DFT results

compound & space group & system & method & density of states within about 0.4 eV of the Fermi energy [states/eV per atom] \\
\hline
α-tin & Fd-3m & Cu$_{Sn}$ center, substituted fraction x = 1/32 & HSE06 hybrid DFT & 0.246 \\